r²SCAN run on a-In–Ga–Zn–O with cation ratio In:Ga:Zn = 1:4:1, Ga atom (bonded to 4 O at 1.81 to 1.91 Å), defect-free, quenched sample 5 (remark: such values missed their lab check; a learned potential made the glass) finished: ⁷¹Ga quadrupole coupling constant (C_Q) = 19.0 MHz, electric field gradient asymmetry parameter = 0.65
HSE06 ΔSCF run on HfO2/SiO2/Si(110), Hf atom (bonded to 6 O at 1.96 to 2.15 Å; 5.2 Å from the defect's centre; 1.3 Å into the amorphous HfO2 from the SiO2/HfO2 interface nearest the channel's lower face) at interstitial H (charge +1; 0.2 Å into the amorphous SiO2 from the SiO2/HfO2 interface nearest the channel's lower face) in a stack (remark: atoms' shifts narrowly missed their lab check; one small model of the interface; a final state kept from drawing electrons into an empty level; the frozen core made Hf's shifts 21% too large in test molecules) finished: Hf 4f chemical shift from the average binding energy in the bulk-like region of the amorphous HfO2 in the absence of the defect = 0.05 eV
rev-vdW-DF2 run on bare Ag(111) surface, ordered monolayer of the carboxylic acid C7HF5O2 (R-COOH → RCOO* + ½ H2, R = pentafluorophenyl), 3.47 molecules per nm², 2 per cell finished: mean molecule–substrate bond count = 3 per molecule, average O(molecule)–Ag(surface) bond distance = 2.39 angstrom
r2SCAN+rVV10 run on otherwise clean GaN(10-10) slab with a single Sc atom in the nearest like top site that has no bond to the site, reaction H* + H* → H2(g) (recombinative desorption) at two bonded surface atoms (Ga-H and N-H), 1.32 nm² cell (remark: not checked against measurements) finished: E_rxn to fully separated products = 1.97 eV, ΔE(ads. products), pre-desorption reaction energy = 1.70 eV, desorption energy of the gaseous product = 0.27 eV
ωB97M-V/C-PCM//B3LYP-D4 run on Si–O bond cleavage in Si(OSiH3)(OH)2-OSiH3 (a cluster model of SiO2) by H3PO4 in aqueous solution, 6 further explicit waters, etchant at 1 mol/L, associative path (remark: this method missed its lab check) finished: largest free energy barrier at 25 °C measured from the reactants or any preceding minimum = 80.5 kJ/mol, common logarithm of the transition-state theory (TST) rate per bond per second in 1 molar etchant at 25 °C = -1.3
r2SCAN+rVV10 run on trisilylamine adsorbed on hydroxylated β-Ga2O3(010), with 5.8 terminal OH and 5.8 bridging OH per nm², coverage 0.73 per nm², intact finished: net Bader charge of the adsorbate = 0.06 e, E_vac(after adsorption) − E_vac(before adsorption) = -0.08 eV
RPBE on r2SCAN+rVV10 geometries run on a shorted capacitor of tetragonal (P4mm) PbZr0.5Ti0.5O3 (001) between Cr(001) electrodes, 16 cation planes thick, ending in (Zr,Ti)O2 below and PbO above, ordered alloy, bcc Cr strained to fit the film, abrupt single-domain model, at the top electrode (remark: the same calculation in r2SCAN+rVV10 missed its lab check; sensitive to spin; a band edge may be pinned at the Fermi level; carriers spilled into the film in r2SCAN+rVV10, so barriers and fields reflect a pinned band edge, not the interface; electrons in the film probably pin an interface's barrier; includes any change in the interface's bonding) finished: Φn(P away from electrode) − Φn(P toward electrode) = -0.09 eV
harmonic transition-state theory on r2SCAN+rVV10//rev-vdW-DF2 run on reaction SiH3CH3* → CH3* + SiH3* on Si-terminated Mo3Si(110) precovered with 7.4 CH3 per nm², 1.35 nm² cell (remark: the same calculation in rev-vdW-DF2 missed its lab check on clean surfaces' barriers; the layer has a lower arrangement that the search missed; the layer rearranges into a higher form than its reference, and a lower one may exist) finished: log10 of the unblocked reaction probability per gas-surface encounter at 300 °C (no blocking by the layer) = -8.9
r2SCAN+rVV10 run on BMe3 adsorbed on bare monoclinic ZrO2(-111), coverage 0.75 per nm², intact finished: net Bader charge of the adsorbate = 0.02 e, E_vac(after adsorption) − E_vac(before adsorption) = -0.10 eV
HSE06 on r2SCAN geometries run on a-In–Ga–Zn–O with cation ratio In:Ga:Zn = 10:1:1, O atom (bonded to 3 In and 1 Zn; 3.32 Å from the defect) at an O vacancy with one H 2.6 Å away (charge -1; as H on metal; the missing O was bonded to 3 In; the metals nearest to the vacant site are In at 1.9 Å, In at 2.2 Å, In at 2.3 Å, In at 2.9 Å and Zn at 3.2 Å) (remark: such values missed their lab check; a learned potential made the glass; it may ionize in a larger cell; metals trap two of the electrons, and in HSE06 such forms are almost never as stable as charge +1) finished: NQCC C_Q for ¹⁷O = 1.85 MHz
HSE06 run on 3R-MoS2 (R3m), Ag on Mo's site finished: ZPL of the conduction-band-to-defect transition (initial charge state 0) = 0.91 eV, Franck–Condon relaxation energy on electron trapping by the 0 charge state = 0.03 eV, emission peak energy for radiative electron capture in charge state 0 = 0.87 eV, PL FWHM (300 K, electron capture, initial charge 0) = 0.10 eV
optB88-vdW//rev-vdW-DF2 run on reaction Rh(EtCp)(cod)* → Rh(cyclo[CH2CH2CHCHCH2CHCHCH])(EtCp)* + H* on Rh(111) precovered with 1.3 (EtCp) per nm², 1.57 nm² cell, cod: 1,5-cyclooctadiene (remark: the same calculation in rev-vdW-DF2 missed its lab check on clean surfaces' barriers; any barrier to entering the layer is left out) finished: Ea,app (from the gas-phase reactant) = -0.92 eV
LAK on r2SCAN geometries run on In-Ga-O in the amorphous phase (In:Ga at. ratio 1:1), hydroxyl's O at interstitial H (charge -1; with two electrons trapped on metals) (remark: such values missed their lab check; a learned potential made the glass; some sites may ionize in a larger cell; some sites aren't minima in HSE06; most sites include a lasting rearrangement of the glass; most sites are probably less stable than at charge +1) finished: mean magnitude of the ¹⁷O quadrupolar coupling constant C_Q over 32 sites = 5.56 MHz, minimum magnitude of the ¹⁷O quadrupolar coupling constant C_Q over 32 sites = 3.53 MHz, maximum magnitude of the ¹⁷O quadrupolar coupling constant C_Q over 32 sites = 7.18 MHz, SD (1σ) of abs(C_Q) for ¹⁷O over 32 sites = 0.98 MHz, mean abs(C_Q) of ¹⁷O over 3 sites coordinated by 2 Ga = 6.00 MHz, average magnitude of C_Q = e²qQ/h for ¹⁷O over the 9 sites with a bonding environment of 2 In and 1 Ga = 5.56 MHz
r²SCAN run on an O vacancy near the interface of SiO2 on 4H-SiC(11-20), 3.2 Å into the amorphous SiO2 from interface 1, total charge 0, reaction: Si-Si + H2 → Si-H + H-Si (remark: one path at one site in one model; may include a change elsewhere in the stack; not checked against measurements) finished: initial-state energy on the reaction path, measured from the bare neutral site and isolated H2 = 0.02 eV, apparent reaction barrier measured from the isolated neutral site and gaseous H2 = 2.65 eV, ΔEFS vs. neutral site + H2(g) = -0.05 eV
r2SCAN on HSE06 geometries run on hafnium silicate (HfSiO4) (I41/amd, tetragonal), manganese-on-hafnium substitution, charge 0, spin 3/2, about C2v symmetry finished: net spin magnetization summed over all Hf sites = 0.01 electrons, net spin magnetization summed over all Mn sites = 2.97 electrons, net spin magnetization summed over all O sites = 0.01 electrons, net spin magnetization summed over all Si sites = 0.02 electrons
r2SCAN molecular dynamics run on initially clean Cu(111) with 6.1 I atoms added per nm², recoil ejection of CuI from the surface, kick along the outward normal to the group CuI as a whole with ligands that it shared with its neighbours, which has 9 Cu-Cu and 2 I-Cu bonds to the surface and whose Cu lies 2.22 Å below the highest atom, 0.66 nm² cell at 0 K, one trajectory after a recoil of 5.973 eV finished: net spin moment inside the atomic spheres of the CuI at 187.26 fs = 0.00 Bohr magnetons, net spin moment inside the atomic spheres of the CuI at 229.11 fs = 0.00 Bohr magnetons, net spin moment inside the atomic spheres of the CuI at 264.98 fs = 0.00 Bohr magnetons, net spin moment inside the atomic spheres of the CuI at 312.81 fs = 0.00 Bohr magnetons, net spin moment inside the atomic spheres of the CuI at 366.62 fs = 0.00 Bohr magnetons, net spin moment inside the atomic spheres of the CuI at 438.37 fs = 0.00 Bohr magnetons